Computed values

1. Y2O2(CO3) [Cmcm], at 300 K: r²SCAN frequency below which heat is carried (50%) 73 cm-1, frequency below which heat is carried (90%) 196 cm-1
2. AsO<sub>2</sub> [Pnma], T = 300 K: r2SCAN+rVV10 frequency below which heat is carried (50%) 56 cm-1, frequency below which heat is carried (90%) 270 cm-1